DFT results

We ran transition-state theory on r2SCAN+rVV10 with PBEsol's prefactor on a single adatom of Sn at a step of type A (square microfacet) on Pt(111) (remark: this method missed its lab check on barriers; the slab's magnetism may be an artefact) and found that its per-path rate constant for interlayer hopping down the step at 25 °C is 1.1e+06 s⁻¹, its per-path rate constant for interlayer hopping down the step at 100 °C is 1.9e+07 s⁻¹, its per-path rate constant for interlayer hopping down the step at 250 °C is 5.1e+08 s⁻¹ and its per-path rate constant for interlayer hopping down the step at 400 °C is 3.1e+09 s⁻¹.
When a single adatom of Ru at a step of type A (square microfacet) on Au(111) is calculated with transition-state theory on PBEsol with r2SCAN+rVV10's prefactor (remark: the same calculation in r2SCAN+rVV10 missed its lab check on barriers; the adatom is metastable, as it's lower once it enters or rearranges the surface), the per-path rate constant for interlayer hopping down the step at 25 °C is 0.56 s⁻¹, the per-path rate constant for interlayer hopping down the step at 100 °C is 200 s⁻¹, the per-path rate constant for interlayer hopping down the step at 250 °C is 160000 s⁻¹ and the per-path rate constant for interlayer hopping down the step at 400 °C is 6.5e+06 s⁻¹.
When a single adatom of Co at a step of type A (square microfacet) on Re(0001) is calculated with transition-state theory on RPBE with r2SCAN+rVV10's prefactor (remark: the same calculation in r2SCAN+rVV10 missed its lab check on barriers; functionals disagree on its spin), the per-path rate constant for interlayer hopping down the step at 25 °C is 90 s⁻¹, the per-path rate constant for interlayer hopping down the step at 100 °C is 13000 s⁻¹, the per-path rate constant for interlayer hopping down the step at 250 °C is 3.5e+06 s⁻¹ and the per-path rate constant for interlayer hopping down the step at 400 °C is 7.9e+07 s⁻¹.
We ran transition-state theory on RPBE with r2SCAN+rVV10's prefactor on a single Pt adatom at a close-packed step of Ag(100) (remark: the same calculation in r2SCAN+rVV10 missed its lab check on barriers; the adatom is metastable, as it's lower once it enters or rearranges the surface) and found that its per-path rate constant for interlayer hopping down the step at 25 °C is 1.3e-08 s⁻¹, its per-path rate constant for interlayer hopping down the step at 100 °C is 0.00015 s⁻¹, its per-path rate constant for interlayer hopping down the step at 250 °C is 6.6 s⁻¹ and its per-path rate constant for interlayer hopping down the step at 400 °C is 2500 s⁻¹.
We ran transition-state theory on RPBE with r2SCAN+rVV10's prefactor on Hf/W(110), single adatom at a close-packed step (remark: the same calculation in r2SCAN+rVV10 missed its lab check on barriers) and found that its per-path rate constant for interlayer hopping down the step at 25 °C is 5.9e-16 s⁻¹, its per-path rate constant for interlayer hopping down the step at 100 °C is 2e-10 s⁻¹, its per-path rate constant for interlayer hopping down the step at 250 °C is 0.00042 s⁻¹ and its per-path rate constant for interlayer hopping down the step at 400 °C is 1.3 s⁻¹.
When a single Bi adatom at an A step (with a square microfacet) of Os(0001) is calculated with transition-state theory on r2SCAN+rVV10 (remark: this method missed its lab check on barriers; only a scale, as the barrier is under 3 kT), the per-path rate constant for interlayer hopping down the step at 400 °C is 6.9e+10 s⁻¹.